Simulation summary

Compound	Method	Result
Tl(0001) on top of TiC(001)	r2SCAN+rVV10	separation work 1.09 J/m^2; work of adhesion (limited to the metal's work of cohesion) 0.94 J/m^2; Young–Dupré contact angle 0 degrees; interlayer distance at the interface 2.56 Å
P4$_2$/mnm MgF$_2$(101)/Pmc2$_1$ InGaN$_2$(110) [wurtzite (10-10)] junction	r2SCAN+rVV10	ideal work of separation (W$_{sep}$) 0.66 J/m^2; shortest interatomic distance across the interface 2.04 Å; interface dipole 0.17 eV